Sr2CoRuFe2Si4 in C222 / r2SCAN meta-GGA / E_form: -0.38 eV atom⁻¹
TaMoCo6 in P-6m2 / AM05 / N(E) within ~0.2 eV of EF: 0.986 states/eV per atom
MgCd3SeTe3 in R3m / HSE06 hybrid DFT (remark: without LO-TO splitting) / top zone-centre optical mode: 257 cm⁻¹
Li2Zn2AsP in Cm, +2.4% axial strain along [100] at fixed cross-section / r2SCAN meta-GGA / mean nearest-neighbour distance: 2.499 angstrom / shortest Zn–neighbor distance in the first coordination shell: 2.426 angstrom / maximum first-shell Zn–neighbour separation r_max: 3.100 angstrom